DFT results

Mg3TeO6 [R-3]
functional: r²SCAN
calculated E_gap: 4.00 eV

Tl2PbO2 [Pnma]
functional: HSE
calculated E_gap: 1.22 eV

Mg2In2Se5 [Imm2]
functional: HSE
calculated E_gap: 1.37 eV

SiH4 (silicon tetrahydride) [I-42m]
functional: r²SCAN+D4
calculated E_gap: 6.41 eV

K2OsO4 (potassium osmate(VI)) [P-62m]
functional: HSE
calculated E_gap: 2.49 eV

CsLuO2 [I-42d]
functional: r²SCANh
calculated E_gap: 4.39 eV

Mg4V5O9 [C2/m]
functional: r²SCAN+U
calculated E_gap: 2.15 eV

RbNa2Zn3As3 [P-62m]
functional: r²SCAN
calculated E_gap: 0.59 eV

Mg2AsN3 [Cmc2_1]
functional: HSE
calculated E_gap: 4.10 eV

RuRh2PtAl4 [I4/mmm]
functional: r²SCAN
calculated E_gap: 0.00 eV

Y2Se2S [Pmmm]
functional: HSE
calculated E_gap: 2.33 eV

Na6Pt3H10 [Fmmm], start: r²SCAN
functional: GW (G₀W₀@r²SCAN)
calculated E_gap: 1.71 eV

Ca2Ni3As4 [P4mm]
functional: r²SCAN
calculated E_gap: 0.00 eV

Ba2SrAs2 [P-3m1]
functional: GGA-PBE
calculated E_gap: 0.50 eV

KTlO2 [R-3m]
functional: rev-vdW-DF2
calculated E_gap: 0.91 eV

antiperovskite Na3OCl
functional: HSE
calculated E_gap: 3.58 eV

Mn3Ni6Tl [I4/mmm]
functional: r²SCAN+rVV10
calculated E_gap: 0.00 eV

MoO3 (molybdic anhydride) [Pm]
functional: HSE
calculated E_gap: 0.70 eV
measured: MoO3 (Pnma): optical gap = 3.05 eV (direct edge, optical spectra)

CsCdGaS3 [P2221]
functional: HSE
calculated E_gap: 2.98 eV

Cr3RuO6(OH)2 [C2/m]
functional: r²SCAN
calculated E_gap: 0.00 eV

YRhSn2 [Cmcm]
functional: r²SCAN
calculated E_gap: 0.00 eV

TaFe3 [P3m1]
functional: r²SCAN
calculated E_gap: 0.00 eV

MgFe(CO3)2 [R-3]
functional: r²SCAN+U
calculated E_gap: 3.15 eV

KSc(CO3)2 [R-3m]
functional: HSE
calculated E_gap: 5.06 eV

Cs2ZrF6 (caesium hexafluorozirconate) [Fm-3m]
functional: r²SCAN0
calculated E_gap: 10.85 eV

HfSe2S [Pnma]
functional: HSE
calculated E_gap: 1.11 eV

MnN [P63mc]
functional: r²SCAN
calculated E_gap: 0.00 eV

SrCd2I6 [P-31m]
functional: r²SCAN+rVV10
calculated E_gap: 3.03 eV

Y2Te3 (diyttrium tritelluride) [Pnma]
functional: HSE
calculated E_gap: 0.60 eV

K2AgAs [Cmcm]
functional: r²SCAN
calculated E_gap: 1.49 eV

Pb2PO3F3 [Cc]
functional: HSE
calculated E_gap: 5.14 eV

RbInS2 [I-4m2]
functional: r²SCAN
calculated E_gap: 2.04 eV